Calculated properties

| Crystal | Symmetry | System | Functional | Density of states within about 0.2 eV of the Fermi energy [states/eV per atom] | ΔE vs. the undeformed cell [meV atom⁻¹] | Average of the two in-plane principal stresses (tension taken as positive) [GPa] |
|---|---|---|---|---|---|---|
| Au3AgIn3Sb2 | I-4m2 | -3% biaxial strain in the (110) plane, other dimensions held | r2SCAN | 0.254 | 23.71 | -5.745 |